Simulation summary

HSE06//r2SCAN+rVV10 gives F-bearing a-Al$_2$O$_3$ in a rearranged geometry after 1:2 exchange of O for F at 3.6 O sites/nm² (A = 1.11 nm² per surface cell) (remark: a rebuilt layer, which a real surface needn't reach; one patch of a glass that a learned potential made) a highest occupied level of the slab's upper half (relative to vacuum) of -10.11 eV and a lowest unoccupied level of the slab's upper half (relative to vacuum) of -3.42 eV.
PW6B95-D3(BJ)//ωB97X-D3(BJ) predicts that the gas-phase reaction Mo(CO)5 + SiH3NHSiH3 → MoH(N(SiH3)2)(CO)5 (second reactant: a molecular model of an imide bridge; surface modeled: silicon nitride) (remark: not checked against measurements) has an activation enthalpy at 298 K (from separated reactants, singlet path) of 85.3 kJ/mol.
scalar-relativistic CCSD(T) predicts that an isolated pair of neutral Be and Ti atoms (lowest electronic state found, classical scattering by the repulsive part of the potential, by centre-of-mass energy) (remark: not checked against measurements) has a momentum-transfer cross section (at 100 eV) of 1.77 Å², a momentum-transfer cross section (at 300 eV) of 0.903 Å², a momentum-transfer cross section (at 1000 eV) of 0.359 Å² and a momentum-transfer cross section (at 3000 eV) of 0.135 Å².
r2SCAN on r2SCAN+rVV10 geometries gives a C atom (in C8H24N4Ta; bonded to 3 H and N; one of 8 alike) of the adsorbed product of the step Ta(NMe2)5 → Ta(NMe2)4* + NMe2* on clean (110) surface of molybdenum (surface coverage 0.89 nm⁻²) (remark: the product may have lower forms) a Bader charge of C (ground state) of 0.32 e and a range of the initial-state C 1s shifts over the like atoms (highest less lowest) of 0.34 eV.